Simulation summary

Ni6SiS2 [I4mm], (100) face, 5.2 Å thin film by HSE06 (remark: doubtful: it includes the strain energy of another functional's geometry) → surface energy 1.3 J/m²
K2CuNbS4 [Fddd], (100) surface, 4.1 Å film by r2SCAN → surface energy 1.1 J/m²
SrCoNi2 [R-3m], (11-20) face, 6.0 Å thin film by MACE-MPA-0 (machine-learned potential) → surface energy 1.3 J/m²
ScCuSnS3 [Cmc2_1], (110) face, 7.2 Å thin film by HSE06 → surface energy 0.4 J/m²
Zr2RuZn [P4/mmm], (110) face, 11.5 Å thin film by r2SCAN → surface energy 1.8 J/m²
TaCo3 [P6_3/mmc], (0001) face, 8.2 Å thin film by HSE06 (remark: doubtful: it includes the strain energy of another functional's geometry) → surface energy 0.9 J/m²
MgRh2In [Fm-3m], (110) face, 8.9 Å thin film by PET-OMAD-S (machine-learned potential) → surface energy 1.6 J/m²
KAgInCl6 [C2], (100) surface, 13.8 Å film by LDA (remark: doubtful: it includes the strain energy of another functional's geometry) → surface energy 0.2 J/m²
Ti2Co2Al [P4/mbm], (100) face, 13.5 Å thin film by vdW-DF3-opt2 (remark: doubtful: it includes the strain energy of another functional's geometry) → surface energy 2.4 J/m²
In3Ga2As4Sb [Cm], (010) face, 8.5 Å thin film by PBEsol+D3 (remark: doubtful: it includes the strain energy of another functional's geometry) → surface energy 0.7 J/m²
CuAl3 [R-3m], (11-20) face, 5.6 Å thin film by EAM (force field) → surface energy 1.2 J/m²
Mg2Y3Ag [P4/mmm], (110) surface, 10.4 Å film by r2SCAN → surface energy 1.1 J/m²